Within r²SCAN, an O atom (bonded to 2 In, 1 Ga and 1 Zn at 1.99 to 2.30 Å) in InGaZnO$_4$ in a low-density amorphous state at 4.75 g/cm³ (defect-free, melt-quenched sample 1) (remark: such values missed their lab check; a learned potential made the glass) is found to have a C_Q(¹⁷O) of 2.72 MHz and a η (EFG) of 0.71.